With PBE+U, we obtain for PtCoO2 (space group R-3m) (remark: doubtful) an electronic density of states near the Fermi level (within about 0.2 eV) of 0.139 states/eV per atom.
With PBE, we obtain for the (100) surface of LaCo2GeSi (space group I4mm) (6.0 Å film) an electronic density of states near the Fermi level (within about 0.2 eV) of 0.810 states/eV per atom.
With r2SCAN+D3(BJ), we obtain for an orthorhombic Zr2SiGe(100) slab (space group #31) (5.7 Å film) an electronic density of states near the Fermi level (within about 0.2 eV) of 0.321 states/eV per atom.
Calculations on the (010) surface of WMoGe2Si2 (space group Cmmm) (16.2 Å film) with BLYP yield an electronic density of states near the Fermi level (within about 0.2 eV) of 0.339 states/eV per atom.
Calculations on an atomically thin sheet of trigonal Ti4S4TeSe3 (space group #156) (2 layers) with RPBE yield an electronic density of states near the Fermi level (within about 0.2 eV) of 0.264 states/eV per atom.
Calculations on monoclinic TaMoSe4 (space group #8) with PBE+D3(BJ) yield an electronic density of states near the Fermi level (within about 0.2 eV) of 0.529 states/eV per atom.
Calculations on a tetragonal LaC2(001) slab (space group #139) (13.1 Å film) with PBEsol yield an electronic density of states near the Fermi level (within about 0.2 eV) of 0.335 states/eV per atom.
Calculations on orthorhombic IrPtGeSi (space group #31) with PBEsol yield an electronic density of states near the Fermi level (within about 0.2 eV) of 0.141 states/eV per atom.
With rev-vdW-DF2, we obtain for CdI2-type FeBr2 (space group #164) an electronic density of states near the Fermi level (within about 0.2 eV) of 0.953 states/eV per atom, a Fermi-surface average of vF of 1.209 10⁵ m/s, a DOS spin polarization near EF of -100 % and a highest spin magnetic moment among all atomic sites of 3.452 μB. When it is measured, the ordered moment is 4.2 μB (for Fe, 4.2 K).
With PBE, we obtain for Al2NP (space group R-3m) an electronic density of states near the Fermi level (within about 0.2 eV) of 0.204 states/eV per atom and a Fermi-surface average of vF of 8.188 10⁵ m/s.
Calculations on a (10-10)-oriented film of TaNbC2 (about 8 Å thick) with r2SCAN yield an electronic density of states near the Fermi level (within about 0.2 eV) of 0.329 states/eV per atom.
With r2SCAN, we obtain for a tetragonal PdPb2(101) slab (space group #140) (6.7 Å film) an electronic density of states near the Fermi level (within about 0.2 eV) of 0.724 states/eV per atom.